DFT results

Within r²SCAN, CuNi5Te8 (F-43m) is found to have a theoretical energy gap including spin-orbit interaction of 0.00 eV.
Zr$_{6}$CuTe$_{2}$ (P-62m) was studied in r²SCAN, where its theoretical energy gap including spin-orbit interaction equals 0.00 eV.
Within HSE06, TaRuTe$_{4}$ (Pmn2$_{1}$) is found to have a theoretical energy gap including spin-orbit interaction of 0.00 eV.
Within r²SCAN, Ti6BSb2 (P-62m) is found to have a theoretical energy gap including spin-orbit interaction of 0.00 eV.
AgSn4Se8 (R-3m) was studied in r²SCAN+rVV10, where its theoretical energy gap including spin-orbit interaction equals 0.00 eV.
Within r²SCAN+rVV10, Rb$_{4}$PbGe$_{3}$Br$_{12}$ (Im-3m) is found to have a theoretical energy gap including spin-orbit interaction of 0.34 eV.
Ir$_{6}$ZnGa$_{5}$ (Cmmm) was studied in r²SCAN, where its theoretical energy gap including spin-orbit interaction equals 0.00 eV.
Fe$_{2}$NiPt (P4/mmm) was studied in r²SCAN, where its theoretical energy gap including spin-orbit interaction equals 0.00 eV.
Within r²SCAN, Ta$_{4}$AlC$_{2}$As (P-6m2) is found to have a theoretical energy gap including spin-orbit interaction of 0.00 eV.
U$_{4}$Ni$_{11}$Ga$_{20}$ (C2/m) was studied in r²SCAN, where its theoretical energy gap including spin-orbit interaction equals 0.00 eV.
Within r²SCAN, kappa-Hf$_{9}$Mo$_{4}$S is found to have a theoretical energy gap including spin-orbit interaction of 0.00 eV.
PdAg$_{5}$Au$_{4}$ (P4/mmm) was studied in r²SCAN, where its theoretical energy gap including spin-orbit interaction equals 0.00 eV.
Ba6RhAu2 (P21/c) was studied in r²SCAN, where its theoretical energy gap including spin-orbit interaction equals 0.00 eV.
Y4SnTe3 (I4/mmm) was studied in HSE06, where its theoretical energy gap including spin-orbit interaction equals 0.00 eV.
Within r²SCAN, ZrNbHgC (P-3m1) is found to have a theoretical energy gap including spin-orbit interaction of 0.00 eV.
Ru$_{3}$Pt$_{2}$ (C2/m) was studied in r²SCAN, where its theoretical energy gap including spin-orbit interaction equals 0.00 eV.
ScHfPt (Pnma) was studied in r²SCAN, where its theoretical energy gap including spin-orbit interaction equals 0.00 eV.
Within r²SCAN, Pd$_{2}$VTe$_{4}$ (C2/m) is found to have a theoretical energy gap including spin-orbit interaction of 0.00 eV.
Hf$_{4}$SnTe$_{5}$ (C2/m) was studied in HSE06, where its theoretical energy gap including spin-orbit interaction equals 0.00 eV.
Mg$_{2}$Au$_{3}$Zn$_{2}$ (Cmmm) was studied in r²SCAN, where its theoretical energy gap including spin-orbit interaction equals 0.00 eV.
Bi$_{2}$Pd$_{3}$RhO$_{8}$ (P-1) was studied in r²SCAN, where its theoretical energy gap including spin-orbit interaction equals 0.00 eV.
Within HSE06, Cs$_{3}$In$_{2}$Br$_{7}$ (I4/mmm) is found to have a theoretical energy gap including spin-orbit interaction of 0.00 eV.
Within r²SCAN, ScAgAlSn (Pmmm) is found to have a theoretical energy gap including spin-orbit interaction of 0.00 eV.
BaBi (C2/m) was studied in HSE06, where its theoretical energy gap including spin-orbit interaction equals 0.00 eV.
C1b MnAuSn was studied in r²SCAN, where its theoretical energy gap including spin-orbit interaction equals 0.00 eV.
Within HSE06, Y5AuTe4 (I4/m) is found to have a theoretical energy gap including spin-orbit interaction of 0.00 eV.
Y$_{3}$Co$_{2}$Pt (P4/mmm) was studied in r²SCAN, where its theoretical energy gap including spin-orbit interaction equals 0.00 eV.
Hf$_{3}$RhGe$_{3}$ (C2/m) was studied in r²SCAN, where its theoretical energy gap including spin-orbit interaction equals 0.00 eV.
Within r²SCAN, La2IrCu2 (C2/m) is found to have a theoretical energy gap including spin-orbit interaction of 0.00 eV.
Within r²SCAN, YMgAu$_{2}$ (P4/mmm) is found to have a theoretical energy gap including spin-orbit interaction of 0.00 eV.
Within r²SCAN, Cu$_{8}$In$_{3}$Sn (P3m1) is found to have a theoretical energy gap including spin-orbit interaction of 0.00 eV.
Within r²SCAN, TaNbW4 (P-3m1) is found to have a theoretical energy gap including spin-orbit interaction of 0.00 eV.